First-principles data

crystal & symmetry & functional & result \\
\hline
PtS2 & R-3m & r2SCAN+rVV10 & NN Pt–S separation 2.38 Å \\
Cr1 Ge1 O6 Sn1 & P42nm & HSE06 & theoretical energy gap 2.01 eV \\
O6 Ra3 Rh1 & C2/m & r2SCAN & Rh spin moment magnitude (with SOC) 1.29 Bohr magnetons; O spin moment magnitude (with SOC) 0.17 Bohr magnetons \\
C6H12PN3 & R3m & r2SCAN+rVV10 & average Bader volume per C atom 7.8 Å3; average Bader volume per H atom 6.1 Å3; average Bader volume per P atom 20.9 Å3; average Bader volume per N atom 10.6 Å3 \\
Al1 Fe1 Y1 & Imma & r2SCAN & PDOS(EF) of yttrium 4d orbitals per eV per atom of Y 0.52; PDOS(EF) of iron 3d orbitals per eV per atom of Fe 0.68; PDOS(EF) of aluminum 3p orbitals per eV per atom of Al 0.26 \\
Ru6 Si1 V5 & P2/m & r2SCAN & avg. Bader charge (V) 1.11 e; avg. Bader charge (Ru) -0.99 e; avg. Bader charge (Si) 0.40 e \\
Co2 Ir1 & Pnma & r2SCAN & m(Ir) 0.78 Bohr magnetons \\
Cr1 F1 P2 & Cmcm & r2SCAN & atomic volume 15.8 Å³/atom \\